r2SCAN+SOC gives orthorhombic ZrVB<sub>4</sub> [Immm] an E<sub>f</sub> of -0.81 eV/atom.
PBEsol gives Cd5STe4 [I-4m2] an E<sub>f</sub> of -0.41 eV/atom.
MACE-MPA-0 (machine-learned potential) predicts that orthorhombic Mn<sub>4</sub>FeNi<sub>3</sub> [Fmm2] has an E<sub>f</sub> of 0.02 eV/atom.
HSE06 predicts that AgInSe2O8 [C2/m] has an E<sub>f</sub> of -0.83 eV/atom.
r²SCAN gives monoclinic Fr<sub>2</sub>Cs<sub>3</sub>HBr<sub>4</sub> [Cm] an E<sub>f</sub> of -1.70 eV/atom.
AM05 gives rhombohedral B<sub>5</sub>P<sub>3</sub>BiSb [R3m] (remark: doubtful: it includes the strain energy of another functional's geometry) an E<sub>f</sub> of 0.19 eV/atom.
mBEEF gives YAu3P [P4mm] (remark: doubtful: it relaxed to a cell whose proportions differ from the given one's by over 8%) an E<sub>f</sub> of -0.62 eV/atom.
vdW-DF-cx predicts that cubic LiYPtSn [F-43m] has an E<sub>f</sub> of -0.94 eV/atom.
WC predicts that orthorhombic Nb<sub>2</sub>WSi<sub>6</sub> [C222] has an E<sub>f</sub> of -0.54 eV/atom.
HSE06 gives orthorhombic WPt [Pmma] (remark: doubtful: it includes the strain energy of another functional's geometry) an E<sub>f</sub> of -0.27 eV/atom.
TM predicts that orthorhombic Hf<sub>2</sub>TiN [Immm] (remark: doubtful: it includes the strain energy of another functional's geometry) has an E<sub>f</sub> of -1.00 eV/atom.
HSE06 predicts that trigonal HgCdSe<sub>2</sub> [P3m1] has an E<sub>f</sub> of -0.54 eV/atom.